Simulation summary

* BaSrTiZrO6 in F-43m, Bi substituting for Ti, 1 in 4: revPBE (remark: doubtful: it includes the strain energy of another functional's geometry) substitution energy 7.50 eV
* Al1 As4 Ga3 in Pmm2, indium substitutional on gallium (site 2 of 2), 1 out of 12: LDA substitution energy 0.36 eV
* InN (indium nitride), (101̄0) slab, around 12 Å in thickness: LDA calculated bandgap energy 0.28 eV
* Li1 Pd2 Sn1 in Fm3̄m, (110) surface, 6.6 Å thick film: LDA calculated bandgap energy 0.00 eV
* C1 S1 Ti2 in P6₃/mmc, neutral carbon self-interstitial, 32-atom host supercell: LDA DOS near EF (about ±0.4 eV) 0.343 states/eV per atom
* Pb5 Se1 Te4 in R3̄m, (112̄0) surface, 6.8 Å thick film: r²SCAN+rVV10 (remark: doubtful: it includes the strain energy of another functional's geometry) E_surf 0.63 J/m2
* La1 Ni2 P2 in I4/mmm, (100) surface, 7.9 Å thick film: r²SCAN+rVV10 (remark: doubtful: it includes the strain energy of another functional's geometry) E_surf 1.47 J/m2
* S2 Se1 Sn2 Te1 in Cm: rVV10 mean atomic volume 26.9 Å³/atom
* Cu1 Ga1 I4 in C2/m: LDA (remark: doubtful: it includes the strain energy of another functional's geometry) formation energy from the elements -0.60 eV atom⁻¹
* Co2 Rh1 in P3̄m1, (112̄0) surface, 6.5 Å thick film: PET-OMat-S (machine-learned potential) E_surf 2.32 J/m2
* C6 Ge1 Si3 in Cm: PET-OMAD-S (machine-learned potential) formation energy from the elements 0.55 eV atom⁻¹
* HfS₂ (hafnium disulfide), neutral sulfur antisite on the hafnium site in a sheet, supercell of 36 atoms, under hafnium-rich conditions: PBE (remark: doubtful: it includes the strain energy of another functional's geometry) defect formation enthalpy ΔHf 6.88 eV
* N6 Nb4 Ta1 V1 in P6̄2m: r2SCAN DOS near EF (about ±0.4 eV) 0.102 states/eV per atom, ΔE_mix vs. P6̄2m TaNb₂N₃ and P6̄2m VNb₂N₃ -2.012 meV/atom
* InGa4Sb5 in R3m: PBE cell length a 4.459 Å, cell parameter along the c axis 54.56 Å, volumetric mass density 5.317 g/cm3, nearest-neighbor distance averaged over all atoms 2.705 Å, shortest interatomic contact 2.687 Å
* body-centered cubic molybdenum, (111) surface, 7.3 Å thick film: revPBE vacuum work function 3.47 eV; vs lab value: work function 4.3 eV (single crystal, (111) face, thermionic emission)
* Ni3 Sn1 in Pmmn, (100) surface, 6.3 Å thick film: PBEsol E_surf 1.69 J/m2
* Nb3HfO8 in Immm: optB88-vdW DOS near EF (about ±0.4 eV) 0.310 states/eV per atom
* anti-CdCl2-type diyttrium carbide, (112̄0) surface, 5.4 Å thick film: PBE DOS near EF (about ±0.2 eV) 1.125 states/eV per atom
* W₂C (ditungsten carbide) in P3̄1m, neutral carbon-site vacancy (site 2 of 2), 27-atom host supercell: SCAN DOS near EF (about ±0.4 eV) 0.481 states/eV per atom
* HfTiV2O8 in P1: WC (remark: doubtful) net magnetization 0.17 Bohr magnetons per atom
* TaMoN2 in P-3m1, C substituting for N, 25% C: PBE cell length a 2.917 Å, cell parameter along the c axis 5.786 Å, average distance from the impurity site to the 6 nearest atoms 2.213 Å, change in average atomic volume 1.446 %
* CdCl₂ (cadmium chloride) in R3̄m, nanosheet, 2 layers thick: r2SCAN electron effective mass 0.42 m_e
* As2 Ga3 Sb1 in P3m1, neutral gallium-site vacancy (site 2 of 6), 36-atom supercell, elemental reference states: SevenNet-0+D3(BJ) (machine-learned potential) defect formation enthalpy ΔHf 0.90 eV
* C2 Hf2 N1 Nb2 P1 in I4/mmm, fluorine substitutional on nitrogen, 1 out of 4: r2SCAN DOS near EF (about ±0.4 eV) 0.411 states/eV per atom